{"formula": "β-silicon nitride", "case": "yttrium incorporated on the silicon sublattice, spin magnetic moments of 1 and 0 μB in charge states 0 and -1, respectively", "xc": "DD-r2SCAN", "remark": "from an extrapolated curve; such barriers missed their lab check, and real ones can be far lower", "ΔE_b for hole capture, q = -1 (classical, from potential energy curves along the configuration coordinate) [eV]": 0.07}
{"formula": "beta-gallium oxide", "sg": "C2/m", "case": "lithium incorporated on the gallium sublattice, Ga site type: 6 × O at mean 2.00 Å, spin polarization 1 μB at q = -1 and 0 μB at q = -2, metastable minimum used for q = -1", "xc": "HISS", "remark": "such values missed their lab check", "vertical emission energy for recombination of a conduction band electron with the defect in charge state -1 [eV]": 2.04, "optical ionization energy (vertical) for electron detrapping from charge -2 [eV]": 4.70}
{"formula": "amorphous In-Ga-Zn-O (In:Ga:Zn = 1:3:2)", "case": "Zn atom (bonded to 5 O; to 4 O without the defect; 2.65 Å from the defect) at interstitial H (charge -1; as a hydroxyl; nearest metals Ga at 2.4 Å, Ga at 2.5 Å, Zn at 2.6 Å, Zn at 2.7 Å and In at 2.8 Å)", "xc": "HSE06 on r2SCAN geometries", "remark": "such values missed their lab check; a learned potential made the glass; metals trap two of the electrons, and in HSE06 such forms are almost never as stable as charge +1", "⁶⁷Zn quadrupolar coupling constant C_Q [MHz]": 17.6}
{"formula": "an interstitial N2 molecule in amorphous In-Ga-Zn oxide (In:Ga:Zn = 2:1:1)", "case": "Fermi level at the conduction band minimum, against N2 gas", "xc": "DFT-HSE06", "remark": "a learned potential made the glass; not checked against measurements; without dispersion", "SD of E_f over sites next to voids (q = 0) [eV]": 0.68}
{"formula": "amorphous InGaZnO4 (cooled at 270 K/ps)", "case": "O atom (bonded to 2 In and 1 Ga; 3.79 Å from the defect) at interstitial H (charge -1; as a hydroxyl; nearest metals Zn at 2.6 Å, In at 2.7 Å, In at 2.7 Å, In at 2.7 Å and In at 2.9 Å)", "xc": "LAK on r2SCAN geometries", "remark": "such values missed their lab check; a learned potential made the glass; it may ionize in a larger cell; metals trap two of the electrons, and in HSE06 such forms are almost never as stable as charge +1", "oxygen-17 quadrupolar coupling C_Q [MHz]": 4.20}
{"formula": "amorphous In-Ga-Zn-O (In:Ga:Zn = 3:1:2)", "case": "O atom (neighbours Ga at 1.78 Å (which has 3 O), Zn at 2.00 Å (4 O), In at 2.11 Å (5 O); 2.96 Å from the defect) at an O vacancy (charge +1; the missing O was bonded to 1 In, 1 Ga and 2 Zn; nearest metals Ga at 1.9 Å, Zn at 2.0 Å, Zn at 2.4 Å, In at 2.6 Å and In at 3.4 Å)", "xc": "HSE06 on r2SCAN geometries", "remark": "a learned potential made the glass; this form is never the stable one in HSE06", "N_s↑ − N_s↓ in the atom's PAW sphere [electrons]": 0.006, "l = 1 projected spin population in the atom's PAW augmentation sphere [electrons]": 0.074}
{"formula": "pristine (0001) facet of α-phase Al2O3", "case": "F atom (bonded to Al of the surface) of the adsorbed product of the step MoF6 → MoF5* + F*, adsorbate coverage of 0.73 per nm²", "xc": "HSE06 ΔSCF on r2SCAN+rVV10 geometries", "remark": "not checked against measurements; the product may have lower forms", "F 1s core-level shift with respect to Mo-bound F in gaseous MoF6 [eV]": -4.28}
{"formula": "clean Si(001)-2×1, strained by −1.5% in its plane", "case": "reaction Si2H6(g) → SiH3* + SiH3* (dissociative adsorption; the two halves go to facing atoms of two dimer rows) at whichever two nearby dimer atoms give the lowest path (bare Si and bare Si), 2.29 nm² cell", "xc": "transition-state theory on HSE06-D3(BJ)//r2SCAN+rVV10", "remark": "r2SCAN+rVV10 missed its lab check on barriers; a state with two lone dangling bonds may have a lower, spin-polarized form", "common logarithm of the rate constant in s⁻¹ for the adsorbed reactant to cross the barrier at 800 °C": 10.2, "common logarithm of the rate constant in s⁻¹ for the adsorbed reactant to cross the barrier at 1000 °C": 10.6}
{"formula": "amorphous form of In2O3", "case": "In atom (bonded to 5 O and 1 H; to 6 O without the defect; 2.10 Å from the defect) at an O vacancy holding two H (charge +2; as one H on metal and a hydroxyl; the missing O was bonded to 4 In; nearest metals In at 2.1 Å, In at 2.5 Å, In at 2.8 Å, In at 2.9 Å and In at 3.5 Å)", "xc": "DFT-r2SCAN", "remark": "not checked against measurements; a learned potential made the glass; without the cell's charged background, about 0.2 eV higher per unit of positive charge; with the core hole its sign may differ", "In 1s binding energy shift without final-state effects, relative to the In average in the defect-free film [eV]": 0.57, "defect-induced initial-state shift in the In 1s binding energy of the same atom [eV]": 0.41}
{"formula": "amorphous SiO2 with 4.1 OH/nm²", "case": "reaction [C2H2N3]* + Ru(tmm)(CO)3 → [C2H2N3]Ru(tmm)(CO)2* + CO (Ru(tmm)(CO)3 = tricarbonyl(trimethylenemethane)ruthenium) at a full inhibitor layer of 1,2,4-triazole (bound by triazole + OH* → C2H2N3* + H2O; 3.4 per nm²), less one molecule per cell,, 1.45 nm² surface unit cell, gas-phase pressure of 10 Pa", "xc": "transition-state theory on rev-vdW-DF2//r2SCAN+rVV10", "remark": "not checked against measurements; from a constrained structure, not a true saddle; one patch of a glass that a learned potential made; the slab has a lower form; with estimated vibrations", "Arrhenius activation energy at 250 °C, relative to the adsorbed state [eV]": 1.90, "log10 of the forward rate constant from the adsorbed state (s⁻¹) at 250 °C": -5.5, "log10 of the backward rate constant (s⁻¹) at 250 °C": 4.7, "lg of the reactive collision probability at the surface at 250 °C": -18.3}
{"formula": "amorphous In-Ga-Zn-O (In:Ga:Zn = 3:1:1)", "case": "Ga atom (bonded to 5 O; 3.76 Å from the defect) at an O vacancy (charge 0; the missing O was bonded to 3 In; nearest metals In at 1.7 Å, In at 2.0 Å, In at 2.6 Å, Zn at 3.3 Å and In at 3.6 Å)", "xc": "DFT-r2SCAN", "remark": "such values missed their lab check; a learned potential made the glass", "NQCC C_Q for Ga-71 [MHz]": 13.0, "EFG asymmetry parameter η": 0.23}
{"formula": "gaseous Nb(NMe2)3⁺", "case": "cation of: tris(dimethylamido)niobium", "xc": "ωB97M-V//ωB97X-D3(BJ)", "lowest-energy spin multiplicity": 2}
{"formula": "monoclinic hafnium oxide", "sg": "P2_1/c", "case": "palladium incorporated on the hafnium sublattice, charge state -2", "xc": "DFT-r2SCAN", "partial charge q from Bader analysis of one O atom 2.0 Å away from the defect center, the lower in signed value of 2 types there [e]": -1.24, "mean Bader charge on the 2 O atoms in the higher-valued of 2 groups at 2.0 Å from the defect centre [e]": -1.17, "Bader charge on a single O atom at 2.1 Å from the defect centre [e]": -1.24, "Bader charge on a single Hf atom at 2.9 Å from the defect centre [e]": 2.63, "O Bader charge averaged over 2 atoms located 3.0 Å from the center of the defect [e]": -1.25, "O Bader charge averaged over 2 atoms located 3.1 Å from the center of the defect [e]": -1.30}
{"formula": "amorphous SiCN:H dielectric whose H atomic fraction is 21% (represented by Si46N32C26H28)", "case": "one Ne atom, site of lowest insertion energy in one supercell, nearest atom of the unperturbed glass 2.54 Å from its center, tightest contact Ne–H 2.55 Å, thermal motion neglected", "xc": "r2SCAN+rVV10", "remark": "the glass is a bond-switching model", "guest harm. vib. freq. (highest, glass fixed) [cm-1]": 60, "rigid-host harmonic frequency ω of guest mode 2 (in descending order of frequency) [cm-1]": 40, "guest harm. vib. freq. (3rd highest, glass fixed) [cm-1]": 30}
{"formula": "bare GaN (10-10) substrate", "case": "surface N atom (bonded to H and 3 Ga; level with the adsorbate-free surface's top heavy atom) beside reacted acetylacetone (enol) (split into C5H7O2 (on Ga) and H (on N)), adsorbate coverage of 1.01 per nm²", "xc": "PBEsol ΔSCF on r2SCAN+rVV10 geometries", "remark": "its lab check passed, but had no case like this; other products may be lower", "binding energy E_b of the nitrogen 1s level with respect to the vacuum level of the surface without adsorbates (calibrated to one measured line) [eV]": 403.01, "ΔE_B(N 1s) relative to the substrate line [eV]": 0.93}
{"formula": "e + AsFCl → F + AsCl+ + 2e (dissociative ionization, gas phase)", "xc": "B2GP-PLYP-D3(BJ)//ωB97X-D3(BJ)", "remark": "not checked against measurements", "thermochemical threshold at 0 K [eV]": 13.24}
{"formula": "elementary step CCHCHCHC* → CHCHCHC* + C* over Ru(0001) in the presence of 9.8 preadsorbed O* per nm²", "case": "A = 1.02 nm²", "xc": "rev-vdW-DF2", "remark": "not checked against measurements", "ΔE_rxn (species adsorbed separately) [eV]": 1.53}
{"formula": "hexagonal tungsten carbide (WC)", "sg": "P-6m2", "case": "lithium incorporated on the tungsten sublattice", "xc": "DFT-r2SCAN", "remark": "not checked against measurements", "defect formation energy of dissolved Li, chemical potentials fixed by bulk Li and bulk W [eV]": 4.27}
{"formula": "gaseous HfCpCl2", "case": "name: dichloro(cyclopentadienyl)hafnium", "xc": "CCSD(T)//ωB97X-D3(BJ)", "remark": "not checked against measurements", "vertical ionization energy [eV]": 6.84, "IE_ad [eV]": 6.77, "electron affinity (vertical) [eV]": 0.74}
{"formula": "isolated neutral Ge–Br diatomic system", "case": "lowest electronic state obtained, classical binary collision, repulsive part of the potential only, energy in the centre-of-mass frame", "xc": "scalar-relativistic ωB97M-V", "remark": "not checked against measurements", "transport cross-section σ_tr at E = 100 eV [Å²]": 4.09, "transport cross-section σ_tr at E = 300 eV [Å²]": 2.50, "transport cross-section σ_tr at E = 1000 eV [Å²]": 1.39, "transport cross-section σ_tr at E = 3000 eV [Å²]": 0.723}
{"formula": "bare Cu(111)", "case": "pentakis(dimethylamido)tantalum adsorbed, 0.88 nm² cell", "xc": "optB88-vdW//r2SCAN+rVV10", "remark": "not checked against measurements; crowded by its periodic images", "energy of molecular adsorption, with negative values meaning bound [eV]": -1.34}
{"formula": "amorphous In-Ga-Zn-O (In:Ga:Zn = 4:2:3)", "case": "Zn atom (bonded to 4 O; 2.56 Å from the defect) at interstitial H (charge +1; as a hydroxyl; nearest metals Zn at 2.2 Å, Zn at 2.6 Å, In at 2.6 Å, In at 2.7 Å and In at 2.8 Å)", "xc": "DFT-r2SCAN", "remark": "such values missed their lab check; a learned potential made the glass", "⁶⁷Zn quadrupolar coupling constant C_Q [MHz]": 19.4, "EFG asymmetry parameter η": 0.88}
{"formula": "amorphous oxide of In and Ga in the atomic ratio 1:1", "case": "Ga atom (bonded to 4 O; to 5 O without the defect; 2.48 Å from the defect) at interstitial H (charge -1; as a hydroxyl; nearest metals Ga at 2.4 Å, Ga at 2.5 Å, In at 2.7 Å, In at 2.7 Å and Ga at 2.7 Å)", "xc": "DFT-r2SCAN", "remark": "such values missed their lab check; a learned potential made the glass; metals trap two of the electrons, and in HSE06 such forms are almost never as stable as charge +1; includes a lasting rearrangement of the glass", "NQCC C_Q for Ga-71 [MHz]": 18.3, "EFG asymmetry parameter η": 0.73}
{"formula": "elementary step CHCO* + * → CH* + CO* on Rh(211)", "xc": "r2SCAN+rVV10//rev-vdW-DF2", "remark": "not checked against measurements; the slab's lower magnetic state isn't used", "ΔE_rxn (species adsorbed separately) [eV]": -0.82}